Compound  Space group  Method  Result
trigonal I2 Si1  P-3m1, #164  r²SCAN+rVV10  formation energy per atom 0.0 eV/atom
tetragonal La3 N11 Si6  P4bm, #100  hybrid DFT (HSE06)  calculated min. direct gap 4.28 eV
(100) monoclinic Ge1 Na1 Te2 surface  P2/m, #10  DFT (r2SCAN)  γ_surf 0.2 J m-2
monoclinic Cu1 O8 P2 Sr2  C2/m, #12  r²SCAN+U  shear elastic modulus 31 GPa; Young modulus 82 GPa
ZnBe3Te4  P-43m  hybrid DFT (HSE06)  calculated E_gap 2.7 eV
tetragonal Ge4 P2 Zn1  I41/amd, #141  r²SCAN+rVV10  mean atomic volume 21 Å³/atom
CaMnSiS4  Cmcm  DFT (r2SCAN)  density 2.62 g/cm3; formation energy with respect to competing phases 80 meV atom⁻¹; cohesive energy per atom 4.41 eV/atom
orthorhombic Be2 Mg1 S3  Cmc21, #36  r²SCAN+rVV10  formation energy per atom -1.3 eV/atom